At the DFT (r2SCAN) level, La2Sn2Te (Amm2) shows a bulk modulus of 49 GPa.
At the DFT (PBEsol) level, Ru$_3$Rh (P6$_3$/mmc) shows a bulk modulus of 330 GPa.